Computed values

1. C2H4N2S2 (P2_1/c), at p = 1 GPa: r2SCAN+D3(BJ) min. optical phonon freq. at Γ (imag. as negative) 68.89 cm-1
2. Co7Cu (Imm2): EAM (force field) min. optical phonon freq. at Γ (imag. as negative) 92.93 cm-1
3. CaHgAs (C2/m): SevenNet-l3i5+D3(BJ) (machine-learned potential) min. optical phonon freq. at Γ (imag. as negative) 43.50 cm-1
4. NbV4Co (F-43m): r2SCAN (remark: doubtful) min. optical phonon freq. at Γ (imag. as negative) 128.6 cm-1
5. Fe2OsB3 (R32): PBEsol min. optical phonon freq. at Γ (imag. as negative) 263.3 cm-1
6. Ta3PdAu2 (P4/mmm): HSE06 min. optical phonon freq. at Γ (imag. as negative) 65.01 cm-1
7. Fe4CoCu3B4 (Amm2): PET-OMat-S (machine-learned potential) min. optical phonon freq. at Γ (imag. as negative) 112.1 cm-1
8. HfZrIr2Co2Pb2 (P-4m2): MACE-MPA-0 (machine-learned potential) min. optical phonon freq. at Γ (imag. as negative) 77.49 cm-1
9. B2 WMo (Pm-3m), +2% biaxial strain in the (001) plane, other dimensions held: r2SCAN min. optical phonon freq. at Γ (imag. as negative) 168.5 cm-1
10. Ti5VC6 (C2/m): SevenNet-0 (machine-learned potential) min. optical phonon freq. at Γ (imag. as negative) 131.1 cm-1
11. C16H30Si2 (P-1): PET-OMAD-S+D3(BJ) (machine-learned potential) min. optical phonon freq. at Γ (imag. as negative) 33.06 cm-1
12. LaPb2 (Cmmm): SevenNet-l3i5 (machine-learned potential) (remark: doubtful: it relaxed to a cell whose proportions differ from the given one's by over 8%) min. optical phonon freq. at Γ (imag. as negative) 26.21 cm-1
13. CFN (Pmmn), at p = 1.5 GPa: PBEsol+D3(BJ) min. optical phonon freq. at Γ (imag. as negative) 67.71 cm-1
14. Ga2AlAs3 (I-4m2), (001) biaxial strain, ε = -2.4%: PBEsol min. optical phonon freq. at Γ (imag. as negative) 72.29 cm-1
15. CoPt6Sn (P4/mmm): PET-OMat-S (machine-learned potential) min. optical phonon freq. at Γ (imag. as negative) 61.99 cm-1
16. LiSeO4 (P-1): MACE-MPA-0+D3(BJ) (machine-learned potential) min. optical phonon freq. at Γ (imag. as negative) 92.87 cm-1
17. Ag3In2Sn3 (R-3m): HSE06 (remark: doubtful: it relaxed to a cell whose proportions differ from the given one's by over 8%) min. optical phonon freq. at Γ (imag. as negative) -32.92 cm-1
18. CrRh6Ru (P4/mmm): PBEsol min. optical phonon freq. at Γ (imag. as negative) 140.1 cm-1
19. antiperovskite La3InN, (001) biaxial strain, ε = +1.5%: AM05 min. optical phonon freq. at Γ (imag. as negative) 82.18 cm-1
20. Zn3SbI3 (Pm): PET-OMat-S (machine-learned potential) min. optical phonon freq. at Γ (imag. as negative) 30.96 cm-1
21. Fe2Al3 (P-3m1): MACE-MPA-0 (machine-learned potential) (remark: not the ground state) min. optical phonon freq. at Γ (imag. as negative) 141.1 cm-1
22. Ta7Nb (Pmmm): MACE-MPA-0 (machine-learned potential) min. optical phonon freq. at Γ (imag. as negative) 53.34 cm-1
23. CoNi2In4 (R-3m): MACE-MPA-0 (machine-learned potential) min. optical phonon freq. at Γ (imag. as negative) 73.72 cm-1
24. C10H2Cl2O2S2 (P2_1/c), at p = 4 GPa: PET-OMat-S+D3(BJ) (machine-learned potential) min. optical phonon freq. at Γ (imag. as negative) 27.07 cm-1
25. Mn2Co4AlSi (R-3m): PET-OMat-S (machine-learned potential) min. optical phonon freq. at Γ (imag. as negative) 153.8 cm-1
26. LuAlSi2 (P-3m1): MACE-MPA-0 (machine-learned potential) min. optical phonon freq. at Γ (imag. as negative) 82.06 cm-1
27. W4AuGeC2 (P-6m2): SevenNet-0 (machine-learned potential) min. optical phonon freq. at Γ (imag. as negative) 40.73 cm-1
28. ZrCu8 (I4/mmm): SevenNet-l3i5 (machine-learned potential) min. optical phonon freq. at Γ (imag. as negative) 84.92 cm-1
29. Ba3CaSe4 (P4/mmm): PET-OMat-S (machine-learned potential) min. optical phonon freq. at Γ (imag. as negative) 25.67 cm-1
30. SrLa2NbO6 (R-3): SevenNet-l3i5 (machine-learned potential) min. optical phonon freq. at Γ (imag. as negative) 89.48 cm-1
31. BiGaWO6 (P312): PBEsol min. optical phonon freq. at Γ (imag. as negative) -36.00 cm-1, average high-frequency dielectric constant 6.529, isotropically averaged refractive index n(λ → ∞) 2.555
32. Ba5Mg (C2/m): HSE06 min. optical phonon freq. at Γ (imag. as negative) 36.04 cm-1